First-principles data

Hg in R-3m, r2SCAN structure by r2SCAN + spin-orbit coupling + Boltzmann transport with a constant mean free path (remark: not checked against measurements; the lattice has imaginary phonons at 295 K in one or more functionals) -> transverse orbital magnetoresistance Δρ/ρ (averaged over three axes, with field times mean free path at 100 T nm) 0.42 %, transverse orbital magnetoresistance Δρ/ρ (averaged over three axes, with field times mean free path at 1000 T nm) 21 %, longitudinal orbital magnetoresistance Δρ/ρ (averaged over three axes, with field times mean free path at 100 T nm) 0.33 %, longitudinal orbital magnetoresistance Δρ/ρ (averaged over three axes, with field times mean free path at 1000 T nm) 16 %
L10 PtZn, structure optimized with r2SCAN by LAK + Boltzmann transport with a constant mean free path (remark: not checked against measurements) -> transverse orbital magnetoresistance Δρ/ρ (averaged over three axes, with field times mean free path at 100 T nm) 0.35 %, transverse orbital magnetoresistance Δρ/ρ (averaged over three axes, with field times mean free path at 1000 T nm) 17 %, longitudinal orbital magnetoresistance Δρ/ρ (averaged over three axes, with field times mean free path at 100 T nm) 0.075 %, longitudinal orbital magnetoresistance Δρ/ρ (averaged over three axes, with field times mean free path at 1000 T nm) 1.7 %
barium monosilicide in Cmcm, r2SCAN-optimized geometry with lattice parameters c < a < b by LAK + Boltzmann transport with a constant mean free path (remark: not checked against measurements) -> transverse orbital magnetoresistance Δρ/ρ (averaged over three axes, with field times mean free path at 100 T nm) 2.8 %, transverse orbital magnetoresistance Δρ/ρ (averaged over three axes, with field times mean free path at 1000 T nm) 120 %, longitudinal orbital magnetoresistance Δρ/ρ (averaged over three axes, with field times mean free path at 100 T nm) 0.39 %, longitudinal orbital magnetoresistance Δρ/ρ (averaged over three axes, with field times mean free path at 1000 T nm) 4.6 %
MgRh6P4 in P-6m2, r2SCAN structure by r2SCAN + Boltzmann transport with a constant mean free path (remark: not checked against measurements) -> transverse orbital magnetoresistance Δρ/ρ (averaged over three axes, with field times mean free path at 100 T nm) 3.1 %, transverse orbital magnetoresistance Δρ/ρ (averaged over three axes, with field times mean free path at 1000 T nm) 78 %, longitudinal orbital magnetoresistance Δρ/ρ (averaged over three axes, with field times mean free path at 100 T nm) 1.7 %, longitudinal orbital magnetoresistance Δρ/ρ (averaged over three axes, with field times mean free path at 1000 T nm) 25 %
RhTe in P63/mmc, r2SCAN structure by r2SCAN + spin-orbit coupling + Boltzmann transport with a constant mean free path (remark: not checked against measurements) -> transverse orbital magnetoresistance Δρ/ρ (averaged over three axes, with field times mean free path at 100 T nm) 1.6 %, transverse orbital magnetoresistance Δρ/ρ (averaged over three axes, with field times mean free path at 1000 T nm) 40 %, longitudinal orbital magnetoresistance Δρ/ρ (averaged over three axes, with field times mean free path at 100 T nm) 0.48 %, longitudinal orbital magnetoresistance Δρ/ρ (averaged over three axes, with field times mean free path at 1000 T nm) 10 %
Nb₂Se in C2/m, r2SCAN-optimized geometry with lattice parameters b < c < a by r2SCAN + Boltzmann transport with a constant mean free path (remark: not checked against measurements) -> transverse orbital magnetoresistance Δρ/ρ (averaged over three axes, with field times mean free path at 100 T nm) 3.8 %, transverse orbital magnetoresistance Δρ/ρ (averaged over three axes, with field times mean free path at 1000 T nm) 93 %, longitudinal orbital magnetoresistance Δρ/ρ (averaged over three axes, with field times mean free path at 100 T nm) 1.8 %, longitudinal orbital magnetoresistance Δρ/ρ (averaged over three axes, with field times mean free path at 1000 T nm) 42 %
monoclinic tantalum trisulphide in P2₁/m, at the r2SCAN equilibrium geometry, lattice constants ordered b < a < c by r2SCAN + spin-orbit coupling + Boltzmann transport with a constant mean free path (remark: not checked against measurements; without dispersion, so weakly bound layers or chains may lie too far apart) -> transverse orbital magnetoresistance Δρ/ρ (averaged over three axes, with field times mean free path at 100 T nm) 2.1 %, transverse orbital magnetoresistance Δρ/ρ (averaged over three axes, with field times mean free path at 1000 T nm) 140 %, longitudinal orbital magnetoresistance Δρ/ρ (averaged over three axes, with field times mean free path at 100 T nm) 0.58 %, longitudinal orbital magnetoresistance Δρ/ρ (averaged over three axes, with field times mean free path at 1000 T nm) 24 %
CaPtSn in Pnma, at the r2SCAN equilibrium geometry, lattice constants ordered b < a < c by PBEsol + Boltzmann transport with a constant mean free path (remark: not checked against measurements) -> transverse orbital magnetoresistance Δρ/ρ (averaged over three axes, with field times mean free path at 100 T nm) 2.1 %, transverse orbital magnetoresistance Δρ/ρ (averaged over three axes, with field times mean free path at 1000 T nm) 42 %, longitudinal orbital magnetoresistance Δρ/ρ (averaged over three axes, with field times mean free path at 100 T nm) 1.0 %, longitudinal orbital magnetoresistance Δρ/ρ (averaged over three axes, with field times mean free path at 1000 T nm) 18 %
rock salt columbium carbide, structure optimized with r2SCAN by r2SCAN + Boltzmann transport with a constant mean free path (remark: not checked against measurements) -> transverse orbital magnetoresistance Δρ/ρ (averaged over three axes, with field times mean free path at 100 T nm) 0.27 %, transverse orbital magnetoresistance Δρ/ρ (averaged over three axes, with field times mean free path at 1000 T nm) 11 %, longitudinal orbital magnetoresistance Δρ/ρ (averaged over three axes, with field times mean free path at 100 T nm) 0.091 %, longitudinal orbital magnetoresistance Δρ/ρ (averaged over three axes, with field times mean free path at 1000 T nm) 3.0 %
La₃GaBr₃ in Pm-3m, structure optimized with r2SCAN by LAK + Boltzmann transport with a constant mean free path (remark: not checked against measurements; without dispersion, so weakly bound layers or chains may lie too far apart) -> transverse orbital magnetoresistance Δρ/ρ (averaged over three axes, with field times mean free path at 100 T nm) 1.3 %, transverse orbital magnetoresistance Δρ/ρ (averaged over three axes, with field times mean free path at 1000 T nm) 45 %, longitudinal orbital magnetoresistance Δρ/ρ (averaged over three axes, with field times mean free path at 100 T nm) 0.33 %, longitudinal orbital magnetoresistance Δρ/ρ (averaged over three axes, with field times mean free path at 1000 T nm) 3.8 %
La3Ni2B2N3 in I4/mmm, r2SCAN structure by HSE06 + Boltzmann transport with a constant mean free path (remark: not checked against measurements) -> transverse orbital magnetoresistance Δρ/ρ (averaged over three axes, with field times mean free path at 100 T nm) 2.2 %, transverse orbital magnetoresistance Δρ/ρ (averaged over three axes, with field times mean free path at 1000 T nm) 59 %, longitudinal orbital magnetoresistance Δρ/ρ (averaged over three axes, with field times mean free path at 100 T nm) 1.2 %, longitudinal orbital magnetoresistance Δρ/ρ (averaged over three axes, with field times mean free path at 1000 T nm) 21 %
barium monogermanide in Cmcm, r2SCAN-optimized geometry with lattice parameters c < a < b by r2SCAN + spin-orbit coupling + Boltzmann transport with a constant mean free path (remark: not checked against measurements) -> transverse orbital magnetoresistance Δρ/ρ (averaged over three axes, with field times mean free path at 100 T nm) 2.7 %, transverse orbital magnetoresistance Δρ/ρ (averaged over three axes, with field times mean free path at 1000 T nm) 140 %, longitudinal orbital magnetoresistance Δρ/ρ (averaged over three axes, with field times mean free path at 100 T nm) 0.25 %, longitudinal orbital magnetoresistance Δρ/ρ (averaged over three axes, with field times mean free path at 1000 T nm) 4.2 %
NiPd2Te2 in Ibam, r2SCAN structure, axes c < a < b by r2SCAN + Boltzmann transport with a constant mean free path (remark: not checked against measurements) -> transverse orbital magnetoresistance Δρ/ρ (averaged over three axes, with field times mean free path at 100 T nm) 4.5 %, transverse orbital magnetoresistance Δρ/ρ (averaged over three axes, with field times mean free path at 1000 T nm) 77 %, longitudinal orbital magnetoresistance Δρ/ρ (averaged over three axes, with field times mean free path at 100 T nm) 1.8 %, longitudinal orbital magnetoresistance Δρ/ρ (averaged over three axes, with field times mean free path at 1000 T nm) 28 %
LiAg₂Al in Fm-3m, structure optimized with r2SCAN by HSE06 + Boltzmann transport with a constant mean free path (remark: not checked against measurements) -> transverse orbital magnetoresistance Δρ/ρ (averaged over three axes, with field times mean free path at 100 T nm) 0.56 %, transverse orbital magnetoresistance Δρ/ρ (averaged over three axes, with field times mean free path at 1000 T nm) 18 %, longitudinal orbital magnetoresistance Δρ/ρ (averaged over three axes, with field times mean free path at 100 T nm) 0.20 %, longitudinal orbital magnetoresistance Δρ/ρ (averaged over three axes, with field times mean free path at 1000 T nm) 8.1 %
Pt₂NiGe in Fmmm, structure optimized with r2SCAN, axes chosen so that c > b > a by HSE06 + Boltzmann transport with a constant mean free path (remark: not checked against measurements) -> transverse orbital magnetoresistance Δρ/ρ (averaged over three axes, with field times mean free path at 100 T nm) 3.5 %, transverse orbital magnetoresistance Δρ/ρ (averaged over three axes, with field times mean free path at 1000 T nm) 97 %, longitudinal orbital magnetoresistance Δρ/ρ (averaged over three axes, with field times mean free path at 100 T nm) 1.3 %, longitudinal orbital magnetoresistance Δρ/ρ (averaged over three axes, with field times mean free path at 1000 T nm) 15 %
Ba₃Cd₂Sb₄ in C2/m, r2SCAN-optimized geometry with lattice parameters b < c < a by r2SCAN + Boltzmann transport with a constant mean free path (remark: not checked against measurements; without dispersion, so weakly bound layers or chains may lie too far apart; its Fermi surface is small, so slight doping could change this greatly) -> transverse orbital magnetoresistance Δρ/ρ (averaged over three axes, with field times mean free path at 100 T nm) 7.0 %, transverse orbital magnetoresistance Δρ/ρ (averaged over three axes, with field times mean free path at 1000 T nm) 170 %, longitudinal orbital magnetoresistance Δρ/ρ (averaged over three axes, with field times mean free path at 100 T nm) 4.3 %, longitudinal orbital magnetoresistance Δρ/ρ (averaged over three axes, with field times mean free path at 1000 T nm) 56 %
Lu8Te in P-62m, r2SCAN structure by HSE06 + Boltzmann transport with a constant mean free path (remark: not checked against measurements) -> transverse orbital magnetoresistance Δρ/ρ (averaged over three axes, with field times mean free path at 100 T nm) 1.8 %, transverse orbital magnetoresistance Δρ/ρ (averaged over three axes, with field times mean free path at 1000 T nm) 61 %, longitudinal orbital magnetoresistance Δρ/ρ (averaged over three axes, with field times mean free path at 100 T nm) 0.80 %, longitudinal orbital magnetoresistance Δρ/ρ (averaged over three axes, with field times mean free path at 1000 T nm) 21 %
Li2BaSi in Pmmn, r2SCAN structure, axes a < c < b by r2SCAN + spin-orbit coupling + Boltzmann transport with a constant mean free path (remark: not checked against measurements; its Fermi surface is small, so slight doping could change this greatly) -> transverse orbital magnetoresistance Δρ/ρ (averaged over three axes, with field times mean free path at 100 T nm) 1.9 %, transverse orbital magnetoresistance Δρ/ρ (averaged over three axes, with field times mean free path at 1000 T nm) 94 %, longitudinal orbital magnetoresistance Δρ/ρ (averaged over three axes, with field times mean free path at 100 T nm) 0.20 %, longitudinal orbital magnetoresistance Δρ/ρ (averaged over three axes, with field times mean free path at 1000 T nm) 1.9 %
LiRh3 in Imm2, r2SCAN structure, axes a < c < b by r2SCAN + Boltzmann transport with a constant mean free path (remark: not checked against measurements) -> transverse orbital magnetoresistance Δρ/ρ (averaged over three axes, with field times mean free path at 100 T nm) 1.0 %, transverse orbital magnetoresistance Δρ/ρ (averaged over three axes, with field times mean free path at 1000 T nm) 32 %, longitudinal orbital magnetoresistance Δρ/ρ (averaged over three axes, with field times mean free path at 100 T nm) 0.22 %, longitudinal orbital magnetoresistance Δρ/ρ (averaged over three axes, with field times mean free path at 1000 T nm) 6.1 %
ZrCuSiAs in P4/nmm, r2SCAN structure by HSE06 + Boltzmann transport with a constant mean free path (remark: not checked against measurements) -> transverse orbital magnetoresistance Δρ/ρ (averaged over three axes, with field times mean free path at 100 T nm) 2.8 %, transverse orbital magnetoresistance Δρ/ρ (averaged over three axes, with field times mean free path at 1000 T nm) 110 %, longitudinal orbital magnetoresistance Δρ/ρ (averaged over three axes, with field times mean free path at 100 T nm) 1.6 %, longitudinal orbital magnetoresistance Δρ/ρ (averaged over three axes, with field times mean free path at 1000 T nm) 49 %
Heusler Cu₂HfAl in Fm-3m, structure optimized with r2SCAN by PBEsol + Boltzmann transport with a constant mean free path (remark: not checked against measurements) -> transverse orbital magnetoresistance Δρ/ρ (averaged over three axes, with field times mean free path at 100 T nm) 0.21 %, transverse orbital magnetoresistance Δρ/ρ (averaged over three axes, with field times mean free path at 1000 T nm) 11 %, longitudinal orbital magnetoresistance Δρ/ρ (averaged over three axes, with field times mean free path at 100 T nm) 0.29 %, longitudinal orbital magnetoresistance Δρ/ρ (averaged over three axes, with field times mean free path at 1000 T nm) 14 %
Ta3Ga2 in P4/mbm, r2SCAN structure by LAK + Boltzmann transport with a constant mean free path (remark: not checked against measurements) -> transverse orbital magnetoresistance Δρ/ρ (averaged over three axes, with field times mean free path at 100 T nm) 1.2 %, transverse orbital magnetoresistance Δρ/ρ (averaged over three axes, with field times mean free path at 1000 T nm) 36 %, longitudinal orbital magnetoresistance Δρ/ρ (averaged over three axes, with field times mean free path at 100 T nm) 0.30 %, longitudinal orbital magnetoresistance Δρ/ρ (averaged over three axes, with field times mean free path at 1000 T nm) 6.9 %
BaIr₂Si₂ in P2₁/c, r2SCAN-optimized geometry with lattice parameters b < c < a by r2SCAN + spin-orbit coupling + Boltzmann transport with a constant mean free path (remark: not checked against measurements) -> transverse orbital magnetoresistance Δρ/ρ (averaged over three axes, with field times mean free path at 100 T nm) 1.6 %, transverse orbital magnetoresistance Δρ/ρ (averaged over three axes, with field times mean free path at 1000 T nm) 53 %, longitudinal orbital magnetoresistance Δρ/ρ (averaged over three axes, with field times mean free path at 100 T nm) 0.58 %, longitudinal orbital magnetoresistance Δρ/ρ (averaged over three axes, with field times mean free path at 1000 T nm) 14 %
tetragonal strontium disilicide, structure optimized with r2SCAN by PBEsol + Boltzmann transport with a constant mean free path (remark: not checked against measurements) -> transverse orbital magnetoresistance Δρ/ρ (averaged over three axes, with field times mean free path at 100 T nm) 2.5 %, transverse orbital magnetoresistance Δρ/ρ (averaged over three axes, with field times mean free path at 1000 T nm) 55 %, longitudinal orbital magnetoresistance Δρ/ρ (averaged over three axes, with field times mean free path at 100 T nm) 1.3 %, longitudinal orbital magnetoresistance Δρ/ρ (averaged over three axes, with field times mean free path at 1000 T nm) 21 %
L12 NaPb₃, structure optimized with r2SCAN by r2SCAN + spin-orbit coupling + Boltzmann transport with a constant mean free path (remark: not checked against measurements) -> transverse orbital magnetoresistance Δρ/ρ (averaged over three axes, with field times mean free path at 100 T nm) 1.8 %, transverse orbital magnetoresistance Δρ/ρ (averaged over three axes, with field times mean free path at 1000 T nm) 38 %, longitudinal orbital magnetoresistance Δρ/ρ (averaged over three axes, with field times mean free path at 100 T nm) 0.74 %, longitudinal orbital magnetoresistance Δρ/ρ (averaged over three axes, with field times mean free path at 1000 T nm) 19 %
LaZn₄ in Cmcm, r2SCAN-optimized geometry with lattice parameters c < a < b by LAK + Boltzmann transport with a constant mean free path (remark: not checked against measurements) -> transverse orbital magnetoresistance Δρ/ρ (averaged over three axes, with field times mean free path at 100 T nm) 2.7 %, transverse orbital magnetoresistance Δρ/ρ (averaged over three axes, with field times mean free path at 1000 T nm) 52 %, longitudinal orbital magnetoresistance Δρ/ρ (averaged over three axes, with field times mean free path at 100 T nm) 1.3 %, longitudinal orbital magnetoresistance Δρ/ρ (averaged over three axes, with field times mean free path at 1000 T nm) 18 %
Ni₂SbTe₂ in P6₃/mmc, structure optimized with r2SCAN by r2SCAN + spin-orbit coupling + Boltzmann transport with a constant mean free path (remark: not checked against measurements; without dispersion, so weakly bound layers or chains may lie too far apart) -> transverse orbital magnetoresistance Δρ/ρ (averaged over three axes, with field times mean free path at 100 T nm) 1.9 %, transverse orbital magnetoresistance Δρ/ρ (averaged over three axes, with field times mean free path at 1000 T nm) 70 %, longitudinal orbital magnetoresistance Δρ/ρ (averaged over three axes, with field times mean free path at 100 T nm) 0.32 %, longitudinal orbital magnetoresistance Δρ/ρ (averaged over three axes, with field times mean free path at 1000 T nm) 4.0 %
BaRh2B2 in I4/mmm, r2SCAN structure by HSE06 + Boltzmann transport with a constant mean free path (remark: not checked against measurements) -> transverse orbital magnetoresistance Δρ/ρ (averaged over three axes, with field times mean free path at 100 T nm) 2.8 %, transverse orbital magnetoresistance Δρ/ρ (averaged over three axes, with field times mean free path at 1000 T nm) 80 %, longitudinal orbital magnetoresistance Δρ/ρ (averaged over three axes, with field times mean free path at 100 T nm) 0.92 %, longitudinal orbital magnetoresistance Δρ/ρ (averaged over three axes, with field times mean free path at 1000 T nm) 13 %
YCo₂B₂ in I4/mmm, structure optimized with r2SCAN by HSE06 + Boltzmann transport with a constant mean free path (remark: not checked against measurements) -> transverse orbital magnetoresistance Δρ/ρ (averaged over three axes, with field times mean free path at 100 T nm) 0.30 %, transverse orbital magnetoresistance Δρ/ρ (averaged over three axes, with field times mean free path at 1000 T nm) 11 %, longitudinal orbital magnetoresistance Δρ/ρ (averaged over three axes, with field times mean free path at 100 T nm) 0.10 %, longitudinal orbital magnetoresistance Δρ/ρ (averaged over three axes, with field times mean free path at 1000 T nm) 2.6 %
Mg₂Ir₅BeB₂ in P4/mbm, structure optimized with r2SCAN by r2SCAN + Boltzmann transport with a constant mean free path (remark: not checked against measurements) -> transverse orbital magnetoresistance Δρ/ρ (averaged over three axes, with field times mean free path at 100 T nm) 5.6 %, transverse orbital magnetoresistance Δρ/ρ (averaged over three axes, with field times mean free path at 1000 T nm) 120 %, longitudinal orbital magnetoresistance Δρ/ρ (averaged over three axes, with field times mean free path at 100 T nm) 4.7 %, longitudinal orbital magnetoresistance Δρ/ρ (averaged over three axes, with field times mean free path at 1000 T nm) 72 %
MoSi2-type Ti₂Pd in I4/mmm, structure optimized with r2SCAN by r2SCAN + Boltzmann transport with a constant mean free path (remark: not checked against measurements) -> transverse orbital magnetoresistance Δρ/ρ (averaged over three axes, with field times mean free path at 100 T nm) 0.50 %, transverse orbital magnetoresistance Δρ/ρ (averaged over three axes, with field times mean free path at 1000 T nm) 19 %, longitudinal orbital magnetoresistance Δρ/ρ (averaged over three axes, with field times mean free path at 100 T nm) 0.30 %, longitudinal orbital magnetoresistance Δρ/ρ (averaged over three axes, with field times mean free path at 1000 T nm) 11 %
A15 Mo₃Ge in Pm-3n, structure optimized with r2SCAN by r2SCAN + spin-orbit coupling + Boltzmann transport with a constant mean free path (remark: not checked against measurements) -> transverse orbital magnetoresistance Δρ/ρ (averaged over three axes, with field times mean free path at 100 T nm) 2.0 %, transverse orbital magnetoresistance Δρ/ρ (averaged over three axes, with field times mean free path at 1000 T nm) 37 %, longitudinal orbital magnetoresistance Δρ/ρ (averaged over three axes, with field times mean free path at 100 T nm) 0.23 %, longitudinal orbital magnetoresistance Δρ/ρ (averaged over three axes, with field times mean free path at 1000 T nm) 2.7 %